Computed values

bare (110) face of GaAs, Cl atom (bonded to B; Cl-B 1.80 Å) of intact adsorbed BCl3, coverage = 0.74/nm2 by r2SCAN on r2SCAN+rVV10 geometries → initial-state Bader charge of Cl (no core hole) -0.70 e, final-state partial charge on Cl from Bader analysis, including the charge of the core hole 0.03 e, Bader electron gain ΔN of the adsorbate in response to core ionization (overestimates the transferred charge) 0.36